Calculated properties

Ti7NiSi8 (Cm), +0.8% biaxial strain in the (100) plane; PBEsol; D(E) averaged from about 0.4 eV below to about 0.4 eV above E_F 0.520 states/eV per atom; strain energy per atom 1.386 meV atom⁻¹; mean biaxial stress (tension positive) 2.140 GPa